Relaxed structures from a DFT study of these cases:
- an O vacancy with added 2 H near the interface of Al2O3 on Ge(001)
- an O vacancy near the interface of Al2O3 on Ge(001)

They can include metastable forms and reference structures, such as a clean host or a free molecule. Learned potentials proposed many of the starting structures, and made any amorphous part.

A periodic cell (Al52Ge96H6O89), relaxed in r2SCAN:
243
Lattice="11.3521 0 0 0 11.3521 0 0.9681 0.4424 29.8057" pbc="T T T"
O 8.519 8.735 0.066
Ge 5.028 10.562 0.427
Ge 2.054 1.95 0.505
Ge 4.397 4.222 0.473
Ge 7.476 1.409 0.694
Ge 10.586 4.867 0.737
Ge 1.068 6.528 0.815
Ge 7.457 7.434 0.838
Ge 9.873 9.699 0.878
Ge 3.349 0.308 1.88
Ge 5.973 2.925 1.909
Ge 0.29 3.016 1.909
Ge 3.076 5.727 1.949
Ge 5.831 8.79 1.985
Ge 8.844 5.841 2.105
Ge 0.235 8.459 2.071
Ge 8.767 0.05 2.192
Ge 1.753 10.105 3.213
Ge 4.465 7.237 3.332
Ge 10.284 1.534 3.384
Ge 7.336 4.393 3.368
Ge 4.633 1.584 3.49
Ge 1.759 4.287 3.452
Ge 7.336 9.986 3.545
Ge 10.187 7.217 3.623
Ge 0.362 0.112 4.77
Ge 8.801 2.953 4.776
Ge 5.929 5.833 4.779
Ge 3.079 8.664 4.758
Ge 5.979 0.117 4.901
Ge 3.161 2.931 4.894
Ge 0.316 5.727 4.863
Ge 8.77 8.631 4.974
Ge 10.221 4.333 6.244
Ge 1.698 7.22 6.236
Ge 4.518 10.035 6.23
Ge 1.739 1.493 6.267
Ge 7.418 1.545 6.271
Ge 4.554 4.406 6.257
Ge 7.342 7.179 6.294
Ge 10.253 10.085 6.253
Ge 8.84 0.134 7.692
Ge 0.293 2.919 7.651
Ge 5.973 2.966 7.665
Ge 8.798 5.75 7.653
Ge 3.128 5.813 7.67
Ge 0.274 8.619 7.666
Ge 5.929 8.631 7.663
Ge 3.144 11.435 7.679
Ge 4.563 1.515 9.095
Ge 10.251 1.545 9.111
Ge 1.718 4.339 9.077
Ge 7.394 4.362 9.086
Ge 4.535 7.229 9.093
Ge 10.205 7.167 9.086
Ge 1.708 10.034 9.063
Ge 7.373 10.043 9.075
Ge 3.123 2.907 10.524
Ge 8.809 2.955 10.497
Ge 11.64 5.737 10.505
Ge 5.967 5.796 10.459
Ge 3.104 8.638 10.485
Ge 8.761 8.581 10.485
Ge 0.344 11.475 10.481
Ge 5.999 11.476 10.536
Ge 10.23 10.041 11.784
Ge 4.593 4.36 11.86
Ge 1.717 7.188 11.885
Ge 4.49 10.072 11.901
Ge 1.716 1.485 12.014
Ge 7.44 1.562 11.959
Ge 10.229 4.31 11.958
Ge 7.33 7.174 11.956
Ge 3.11 5.699 13.244
Ge 11.597 8.635 13.204
Ge 5.979 2.981 13.347
Ge 5.849 8.63 13.308
Ge 8.901 11.421 13.266
Ge 11.586 2.848 13.441
Ge 8.787 5.732 13.35
Ge 3.212 11.485 13.466
Ge 7.237 10.211 14.547
Ge 1.822 4.223 14.715
Ge 4.495 7.083 14.747
Ge 10.166 7.299 14.658
Ge 1.641 9.951 14.696
Ge 10.292 1.271 14.945
Ge 4.612 1.662 14.877
Ge 7.547 4.206 14.881
Ge 11.707 5.826 15.78
Ge 8.552 8.721 15.913
Ge 6.346 6.041 16.011
Ge 2.722 8.236 16.048
Ge 8.336 2.138 16.132
Ge 6.374 0.519 16.169
Ge 3.687 3.531 16.271
Ge 0.618 11.384 16.373
H 1.644 1.144 16.62
O 7.395 7.463 16.646
O 1.406 7.041 16.82
H 10.975 5.175 16.979
O 8.932 9.665 17.344
O 3.298 9.101 17.448
H 6.34 9.959 17.35
O 2.796 2.585 17.553
O 6.119 3.178 17.608
O 6 5.991 17.842
O 8.754 2.336 17.977
O 11.68 10.684 17.969
O 6.104 9.325 18.072
Al 6.662 7.566 18.454
Al 5.607 4.472 18.605
Al 1.036 6.695 18.57
H 4.991 1.302 18.718
Al 1.777 3.23 18.738
Al 4.429 9.131 18.693
Al 7.102 2.4 18.835
O 1.842 5.097 18.806
Al 8.708 9.478 19.042
O 11.395 3.072 19.053
O 5.768 1.212 19.284
O 10.757 6.187 19.33
O 8.167 7.781 19.35
O 1.41 8.174 19.364
Al 11.885 9.68 19.365
Al 9.84 2.195 19.517
O 5.094 7.788 19.595
O 4.459 4.723 19.86
O 10.243 9.137 19.864
O 4.351 10.43 19.898
O 6.808 3.894 19.965
O 7.727 10.594 20.012
Al 11.099 4.582 20.119
O 8.068 1.781 20.217
Al 6.025 11.085 20.217
O 2.512 3.083 20.347
Al 9.842 7.425 20.349
Al 2.777 4.942 20.378
O 10.238 0.7 20.575
O 9.654 3.724 20.643
O 1.377 10.709 20.686
O 3.036 6.549 21.158
Al 3.081 10.512 21.159
Al 5.645 4.426 21.284
O 1.039 5.02 21.255
Al 4.573 7.537 21.308
Al 8.498 0.339 21.36
Al 8.164 3.168 21.413
Al 11.607 0.435 21.652
O 5.679 6.154 21.691
O 11.156 7.384 21.74
O 8.776 6.954 21.776
Al 1.413 6.653 21.911
O 6.244 11.502 21.931
Al 2.707 2.408 21.956
O 3.528 9.016 22.022
O 3.45 0.678 22.055
O 4.557 3.307 22.141
O 6.263 8.525 22.11
O 0.953 1.89 22.34
Al 7.092 6.982 22.301
O 7.201 4.239 22.416
O 8.622 1.758 22.496
O 8.493 10.363 22.68
Al 4.931 0.619 23.07
Al 10.014 7.094 23.067
Al 6.776 9.85 23.161
O 11.271 10.886 23.152
O 2.553 3.255 23.559
O 1.703 6.713 23.584
Al 3.856 9.085 23.79
Al 4.276 3.462 23.9
O 5.128 10.39 23.857
O 7.427 6.454 23.962
Al 9.761 10.263 23.998
Al 0.857 2.685 24.084
Al 8.811 1.868 24.21
Al 7.106 4.595 24.165
O 10.366 5.779 24.223
O 9.965 8.455 24.173
O 4.835 1.823 24.337
O 10.266 2.884 24.399
O 4.456 7.6 24.356
O 7.351 2.778 24.627
O 5.294 4.795 24.556
O 2.584 10.03 24.644
Al 1.037 10.921 24.579
Al 12.115 5.926 24.719
O 7.142 9.12 24.853
O 9.001 11.614 24.963
O 1.297 1.235 25.078
O 0.824 4.24 25.191
Al 9.933 4.387 25.395
Al 7.654 7.467 25.398
Al 4.888 6.366 25.457
O 11.178 10.07 25.567
O 8.155 4.726 25.71
Al 10.706 8.255 25.949
Al 5.172 1.464 26.087
O 12.004 6.98 26.134
O 6.575 11.728 26.189
Al 6.43 9.973 26.307
Al 7.296 3.252 26.388
O 9.05 7.636 26.431
Al 3.234 10.148 26.387
O 3.715 0.577 26.47
O 6.336 6.89 26.471
O 2.758 3.106 26.64
O 3.75 5.886 26.715
Al 8.391 11.699 26.732
Al 2.125 1.447 26.805
O 5.633 2.987 26.835
O 4.872 9.586 26.932
O 8.478 2.153 26.993
Al 0.895 3.84 26.973
O 2.748 8.499 26.951
O 10.433 4.04 27.053
O 1.679 10.962 27.22
Al 2.124 6.832 27.275
O 7.935 9.965 27.325
O 11.935 2.174 27.514
Al 11.258 10.574 27.45
Al 3.458 4.35 27.616
O 9.989 11.752 27.55
O 10.723 8.906 27.656
Al 10.133 2.274 27.796
O 1.764 5.089 27.863
Al 8.992 8.668 27.981
Al 6.396 6.814 28.286
Al 3.863 8.593 28.438
O 2.615 1.354 28.948
O 6.231 5.171 28.85
O 7.995 7.449 28.9
H 5.558 10.508 28.882
O 2.53 7.325 28.97
Al 2.122 11.035 29.001
O 5.239 7.779 29.057
H 10.973 5.055 29.166
O 3.947 3.767 29.35
O 11.758 10.799 29.304
O 3.294 9.919 29.431
O 9.637 2.579 29.467
O 7.329 0.731 29.654

A periodic cell (Al52Ge96H6O89), relaxed in r2SCAN:
243
Lattice="11.3521 0 0 0 11.3521 0 0.9681 0.4424 29.8057" pbc="T T T"
O 8.521 8.749 0.074
Ge 5.025 10.58 0.412
Ge 2.059 1.954 0.504
Ge 4.4 4.228 0.473
Ge 7.483 1.421 0.691
Ge 10.585 4.887 0.72
Ge 1.069 6.542 0.81
Ge 7.459 7.449 0.842
Ge 9.878 9.712 0.878
Ge 3.355 0.324 1.878
Ge 5.98 2.941 1.906
Ge 0.288 3.035 1.891
Ge 3.078 5.743 1.94
Ge 5.827 8.81 1.971
Ge 8.85 5.86 2.1
Ge 0.239 8.475 2.067
Ge 8.769 0.065 2.188
Ge 1.753 10.13 3.204
Ge 4.461 7.262 3.318
Ge 10.28 1.562 3.369
Ge 1.754 4.308 3.44
Ge 7.337 4.418 3.361
Ge 4.636 1.605 3.484
Ge 7.33 10.008 3.535
Ge 10.187 7.239 3.618
Ge 3.079 8.692 4.746
Ge 0.362 0.148 4.751
Ge 8.801 2.982 4.766
Ge 5.929 5.866 4.763
Ge 5.982 0.144 4.896
Ge 3.158 2.956 4.88
Ge 0.317 5.753 4.854
Ge 8.769 8.661 4.961
Ge 4.55 4.439 6.231
Ge 10.217 4.367 6.234
Ge 1.695 7.254 6.224
Ge 4.514 10.067 6.219
Ge 10.253 10.126 6.229
Ge 1.729 1.53 6.254
Ge 7.416 1.578 6.261
Ge 7.337 7.218 6.281
Ge 0.289 2.962 7.644
Ge 5.965 3.006 7.644
Ge 3.128 5.843 7.647
Ge 8.799 5.798 7.635
Ge 0.272 8.666 7.645
Ge 3.136 0.12 7.658
Ge 8.844 0.171 7.675
Ge 5.928 8.673 7.656
Ge 1.706 10.076 9.049
Ge 4.546 1.559 9.067
Ge 10.247 1.585 9.098
Ge 1.709 4.395 9.066
Ge 7.39 4.41 9.054
Ge 10.201 7.227 9.064
Ge 4.527 7.259 9.069
Ge 7.379 10.089 9.062
Ge 5.978 5.851 10.44
Ge 0.341 0.164 10.467
Ge 5.99 0.178 10.5
Ge 3.105 2.946 10.501
Ge 8.797 3.011 10.465
Ge 11.641 5.819 10.486
Ge 8.768 8.636 10.481
Ge 3.091 8.657 10.462
Ge 4.572 4.421 11.813
Ge 4.507 10.08 11.84
Ge 10.231 10.097 11.787
Ge 7.413 1.632 11.92
Ge 10.219 4.388 11.901
Ge 7.337 7.223 11.95
Ge 1.682 7.273 11.913
Ge 1.704 1.538 11.997
Ge 8.93 0.204 13.212
Ge 3.164 5.811 13.22
Ge 5.996 3.12 13.311
Ge 8.801 5.79 13.34
Ge 5.853 8.671 13.303
Ge 11.615 8.761 13.282
Ge 11.509 2.899 13.387
Ge 3.169 11.419 13.377
Ge 7.351 10.216 14.464
Ge 1.709 4.418 14.573
Ge 4.664 1.597 14.654
Ge 10.139 7.374 14.676
Ge 4.468 7.177 14.788
Ge 1.546 10.169 14.846
Ge 7.542 4.314 14.913
Ge 10.4 1.234 14.953
H 1.742 1.58 15.374
Ge 6.529 0.659 15.85
Ge 2.812 2.626 15.799
Ge 11.669 5.926 15.845
Ge 8.546 8.794 15.976
Ge 8.47 2.253 16.104
Ge 6.355 6.174 16.083
Ge 2.653 8.335 16.069
O 7.255 7.668 16.691
O 1.385 7.072 16.903
Ge 0.778 11.528 16.901
H 10.978 5.144 16.979
H 6.149 11.386 17.172
O 9.023 9.711 17.371
O 3.398 9.056 17.451
O 2.798 2.598 17.555
O 6.091 3.209 17.619
O 6.034 6.036 17.892
O 8.744 2.339 17.958
O 11.87 10.193 18.013
O 6.171 9.491 18.535
Al 1.074 6.64 18.648
Al 6.599 7.686 18.601
H 5.044 1.208 18.729
Al 5.677 4.5 18.659
Al 7.091 2.384 18.829
Al 1.774 3.217 18.76
O 1.896 5.06 18.814
Al 4.437 9.128 18.771
O 11.389 3.079 19.064
Al 8.776 9.44 19.058
O 5.88 1.068 19.189
O 10.764 6.14 19.33
O 8.198 7.741 19.36
Al 9.84 2.189 19.547
O 4.968 7.684 19.627
O 1.507 7.991 19.626
Al 11.954 9.484 19.572
O 4.481 4.683 19.872
O 10.275 9.036 19.923
O 4.261 10.447 19.915
O 6.832 3.88 19.988
O 7.913 10.599 20.029
Al 6.126 10.804 19.976
O 8.097 1.795 20.203
Al 11.097 4.56 20.156
O 2.526 3.031 20.35
Al 2.806 4.892 20.414
Al 9.814 7.347 20.373
O 10.268 0.717 20.585
O 9.659 3.719 20.681
O 1.37 10.639 20.784
Al 3.092 10.488 21.21
Al 5.65 4.396 21.309
O 1.055 4.991 21.254
O 3.081 6.434 21.277
Al 8.457 0.329 21.37
Al 8.162 3.154 21.422
Al 4.552 7.482 21.358
Al 11.602 0.421 21.68
O 5.688 6.113 21.718
O 8.763 6.89 21.804
O 11.127 7.31 21.754
O 6.274 11.378 21.806
Al 1.418 6.647 21.895
Al 2.72 2.368 21.973
O 3.455 0.66 22.084
O 4.566 3.264 22.138
O 6.276 8.481 22.093
O 3.527 8.972 22.051
Al 7.089 6.941 22.329
O 0.962 1.874 22.359
O 7.198 4.205 22.443
O 8.594 1.74 22.506
O 8.504 10.349 22.705
Al 5.004 0.594 22.98
Al 10.009 7.058 23.091
Al 6.786 9.831 23.112
O 11.265 10.876 23.18
O 2.575 3.224 23.573
O 1.655 6.737 23.582
Al 3.88 9.076 23.802
O 5.158 10.381 23.828
Al 4.299 3.42 23.9
O 7.427 6.424 23.991
Al 9.76 10.241 24.012
Al 0.872 2.669 24.094
Al 8.823 1.845 24.216
Al 7.114 4.566 24.19
O 9.972 8.432 24.188
O 4.892 1.78 24.294
O 10.358 5.754 24.258
O 10.274 2.866 24.41
O 4.474 7.584 24.363
O 5.301 4.765 24.565
Al 1.048 10.9 24.587
O 7.372 2.755 24.654
Al 12.114 5.911 24.725
O 2.602 10.018 24.651
O 7.151 9.099 24.844
O 9.023 11.601 24.984
O 1.302 1.216 25.09
O 0.842 4.224 25.194
Al 9.931 4.364 25.413
Al 7.664 7.458 25.407
Al 4.905 6.344 25.457
O 11.199 10.045 25.586
O 8.156 4.703 25.742
Al 10.721 8.235 25.961
Al 5.193 1.438 26.052
O 12.016 6.958 26.15
O 6.595 11.712 26.19
Al 6.446 9.958 26.291
Al 7.303 3.226 26.412
O 9.06 7.622 26.444
Al 3.25 10.139 26.385
O 3.73 0.568 26.458
O 6.345 6.881 26.481
O 2.767 3.091 26.641
O 3.767 5.872 26.719
Al 8.405 11.686 26.744
Al 2.138 1.432 26.798
O 5.63 2.961 26.827
O 4.89 9.58 26.936
O 8.482 2.135 27.034
Al 0.913 3.824 26.976
O 2.768 8.487 26.953
O 10.45 4.019 27.064
O 1.7 10.948 27.23
Al 2.142 6.817 27.275
O 7.944 9.952 27.328
O 11.954 2.159 27.527
Al 11.275 10.556 27.453
Al 3.477 4.331 27.609
O 10.005 11.735 27.565
O 10.736 8.889 27.673
Al 10.152 2.258 27.807
O 1.783 5.072 27.872
Al 9.002 8.659 27.981
Al 6.407 6.811 28.29
Al 3.881 8.587 28.436
O 6.242 5.166 28.854
O 8.005 7.447 28.912
H 5.554 10.535 28.863
O 2.639 1.343 28.959
O 2.543 7.32 28.969
Al 2.141 11.026 29.005
O 5.252 7.773 29.07
H 10.966 5.08 29.15
O 11.776 10.796 29.31
O 3.961 3.762 29.354
O 3.31 9.907 29.441
O 9.665 2.578 29.482
O 7.331 0.747 29.653

A periodic cell (Al52Ge96H6O89, charge -1, net moment 1 μB), relaxed in r2SCAN:
243
Lattice="11.3521 0 0 0 11.3521 0 0.9681 0.4424 29.8057" pbc="T T T"
O 8.52 8.754 0.066
Ge 5 10.618 0.406
Ge 2.049 1.991 0.521
Ge 4.38 4.26 0.487
Ge 7.442 1.466 0.638
Ge 10.572 4.93 0.737
Ge 1.057 6.584 0.809
Ge 7.445 7.476 0.855
Ge 9.864 9.734 0.876
Ge 3.337 0.363 1.882
Ge 5.962 2.976 1.91
Ge 0.28 3.077 1.9
Ge 3.063 5.789 1.946
Ge 5.813 8.856 1.964
Ge 8.759 0.126 2.142
Ge 8.834 5.897 2.118
Ge 0.227 8.516 2.079
Ge 1.737 10.182 3.217
Ge 4.446 7.316 3.32
Ge 10.257 1.615 3.365
Ge 7.316 4.459 3.369
Ge 4.617 1.651 3.492
Ge 1.739 4.363 3.451
Ge 7.318 10.079 3.515
Ge 10.172 7.288 3.63
Ge 3.058 8.739 4.748
Ge 0.334 0.204 4.754
Ge 8.778 3.026 4.771
Ge 5.911 5.919 4.766
Ge 5.969 0.198 4.9
Ge 3.146 3.016 4.893
Ge 0.304 5.808 4.871
Ge 8.753 8.731 4.956
Ge 10.195 4.422 6.24
Ge 1.684 7.317 6.237
Ge 4.495 10.122 6.22
Ge 10.231 10.192 6.243
Ge 1.699 1.599 6.259
Ge 7.397 1.637 6.272
Ge 4.538 4.505 6.251
Ge 7.318 7.285 6.28
Ge 8.786 5.868 7.638
Ge 0.256 8.73 7.647
Ge 3.113 0.187 7.652
Ge 8.816 0.233 7.691
Ge 0.269 3.035 7.667
Ge 5.957 3.072 7.658
Ge 3.107 5.907 7.663
Ge 5.91 8.737 7.665
Ge 4.513 1.634 9.06
Ge 10.224 1.649 9.115
Ge 1.69 4.481 9.096
Ge 7.39 4.479 9.071
Ge 4.509 7.329 9.087
Ge 10.188 7.303 9.069
Ge 1.689 10.145 9.053
Ge 7.354 10.154 9.085
Ge 5.965 5.917 10.445
Ge 11.672 0.227 10.476
Ge 5.942 0.255 10.493
Ge 3.084 3.014 10.507
Ge 8.806 3.095 10.503
Ge 11.623 5.92 10.515
Ge 3.078 8.747 10.484
Ge 8.748 8.693 10.491
Ge 4.55 4.498 11.818
Ge 10.193 10.184 11.803
Ge 7.35 1.716 11.895
Ge 4.475 10.178 11.884
Ge 1.661 1.629 11.999
Ge 10.241 4.483 11.954
Ge 7.315 7.287 11.963
Ge 1.666 7.389 11.952
Ge 8.873 0.319 13.178
Ge 3.144 5.892 13.22
Ge 5.97 3.189 13.322
Ge 5.84 8.745 13.309
Ge 11.559 8.857 13.344
Ge 11.522 2.977 13.446
Ge 8.769 5.849 13.37
Ge 3.098 11.529 13.402
Ge 7.362 10.274 14.449
Ge 1.788 4.462 14.643
Ge 4.596 1.675 14.652
Ge 10.13 7.41 14.71
Ge 4.486 7.235 14.776
Ge 10.428 1.212 14.888
Ge 1.616 10.183 14.906
Ge 7.556 4.319 14.951
Ge 6.407 0.634 15.85
Ge 11.601 5.887 15.866
Ge 6.351 6.192 16.045
Ge 8.563 8.86 15.995
Ge 3.378 3.208 16.093
Ge 2.595 8.203 16.098
Ge 8.452 2.164 16.186
O 7.358 7.639 16.669
O 4.695 4.067 16.926
H 10.854 5.069 16.935
H 5.731 11.19 16.933
O 1.228 7.048 16.968
Ge 1.336 11.168 17.149
H 11.703 0.971 17.293
O 2.356 2.569 17.368
O 8.976 9.808 17.408
O 3.258 8.682 17.623
H 2.757 11.46 17.646
O 6.041 6.103 17.859
O 8.691 2.312 18.101
O 0.682 9.845 18.078
O 6.072 9.42 18.261
Al 5.283 4.625 18.447
Al 6.652 7.684 18.538
Al 1.012 6.649 18.702
O 5.933 1.133 18.823
Al 1.697 3.293 18.751
O 1.882 5.108 18.837
Al 4.409 8.993 18.788
O 11.318 3.223 19.043
Al 7.148 2.271 19.061
Al 8.792 9.54 19.103
O 10.685 6.176 19.346
Al 6.074 10.874 19.344
O 8.2 7.841 19.369
O 6.558 3.857 19.479
Al 9.891 2.219 19.581
O 5.098 7.684 19.698
Al 11.977 9.422 19.725
O 4.33 10.416 19.841
O 4.366 4.746 19.875
O 1.442 7.848 19.916
O 10.255 9.116 19.987
O 7.734 10.635 20.011
Al 11.061 4.628 20.201
O 2.458 3.06 20.341
O 10.441 0.758 20.383
Al 9.763 7.406 20.384
O 8.046 1.839 20.492
Al 2.736 4.935 20.488
O 9.731 3.683 20.828
O 1.434 10.622 20.821
Al 5.688 4.327 21.114
Al 3.185 10.501 21.18
O 1.026 5.119 21.258
O 3.133 6.438 21.369
Al 4.623 7.442 21.407
Al 11.587 0.43 21.644
Al 8.099 11.588 21.561
O 5.767 6.019 21.662
O 11.053 7.401 21.742
Al 8.476 2.972 21.794
Al 1.415 6.871 21.753
O 8.743 6.861 21.79
Al 2.762 2.34 21.922
O 3.533 8.974 22.027
O 3.528 0.654 22.075
O 4.632 3.23 22.065
O 6.196 8.415 22.189
O 6.41 11.473 22.215
O 7.262 4.104 22.305
Al 7.09 6.918 22.314
O 1.001 1.845 22.356
O 8.887 1.493 22.67
O 8.47 10.15 22.678
Al 4.981 0.553 23.129
Al 9.997 7.057 23.076
O 11.245 10.854 23.149
Al 6.712 9.787 23.195
O 2.619 3.237 23.503
O 1.56 6.923 23.49
Al 4.344 3.416 23.819
Al 3.789 9.004 23.8
Al 9.743 10.173 23.941
O 5.059 10.302 23.919
O 7.436 6.389 23.966
Al 0.927 2.673 24.057
Al 7.124 4.538 24.082
O 10.379 5.733 24.198
O 9.958 8.396 24.213
O 4.857 1.798 24.36
Al 8.906 1.759 24.406
O 10.32 2.866 24.409
O 4.407 7.513 24.36
O 7.399 2.73 24.52
O 5.334 4.736 24.529
Al 0.799 5.952 24.626
Al 1.022 10.894 24.562
O 2.558 10 24.654
O 7.109 9.043 24.886
O 9.025 11.444 25.007
O 1.327 1.214 25.062
O 0.911 4.259 25.131
Al 9.956 4.385 25.362
Al 7.67 7.407 25.409
Al 4.908 6.3 25.452
O 11.229 10.02 25.597
O 8.174 4.675 25.653
Al 10.729 8.22 25.952
Al 5.203 1.425 26.098
O 12.024 6.942 26.102
O 6.598 11.67 26.204
Al 7.345 3.199 26.293
Al 6.418 9.913 26.319
Al 3.228 10.137 26.376
O 3.733 0.562 26.483
O 6.346 6.834 26.478
O 9.065 7.577 26.451
O 8.614 2.078 26.704
O 2.776 3.096 26.661
O 3.757 5.863 26.716
Al 8.416 11.585 26.741
Al 2.139 1.433 26.784
O 5.739 2.914 26.842
Al 0.915 3.842 26.92
O 2.738 8.492 26.947
O 10.463 4.043 27.009
O 4.859 9.566 26.963
O 1.698 10.965 27.237
Al 2.12 6.826 27.257
O 7.925 9.896 27.351
O 11.94 2.164 27.462
Al 11.281 10.531 27.453
Al 3.421 4.364 27.642
O 9.991 11.702 27.598
Al 10.156 2.25 27.72
O 10.738 8.86 27.671
O 1.744 5.087 27.858
Al 9.009 8.617 27.987
Al 6.403 6.802 28.294
Al 3.871 8.592 28.426
O 6.239 5.17 28.873
O 8.002 7.432 28.929
H 5.512 10.566 28.866
O 2.602 1.372 28.982
O 2.54 7.314 28.958
Al 2.141 11.045 29.013
O 5.245 7.776 29.054
H 10.955 5.114 29.167
O 9.507 2.639 29.316
O 3.942 3.803 29.348
O 11.777 10.784 29.303
O 3.297 9.907 29.439
O 7.296 0.783 29.607
